{"formula": "TiW2NbC4", "sg": "Pmm2", "case": "at 10 GPa", "xc": "SevenNet-l3i5 (machine-learned potential)", "volume [Å³ per atom]": 10.3}
{"formula": "RbCdBr3", "sg": "Pm-3m", "xc": "rSCAN", "volume [Å³ per atom]": 33.4}
{"formula": "La3Y3TaNbSe14", "sg": "P1", "xc": "MACE-MPA-0 (machine-learned potential)", "volume [Å³ per atom]": 27.0}
{"formula": "ordered Sn0.5Ge0.5O2", "sg": "P-421m", "xc": "GGA-PBEsol", "volume [Å³ per atom]": 10.8}